Calculated properties

| Formula | Space group | Case | Functional | Surface energy γ [J m-2] |
|---|---|---|---|---|
| CaZrO3 | R-3 | (01-12) surface, ending in O over O and Ca | r2SCAN meta-GGA | 1.18 |